Simulation summary

tetragonal YbRu$_{2}$Ge$_{2}$ in I4/mmm, no. 139 was studied in r²SCAN, where its resistivity times mean free path along worst axis equals 26.3 ×10⁻¹⁶ Ω m².

monoclinic La$_{4}$MgIn in C2/m, no. 12 was studied in r²SCAN, where its resistivity times mean free path along worst axis equals 28.7 ×10⁻¹⁶ Ω m² and its spin polarisation of current equals 0.0 %.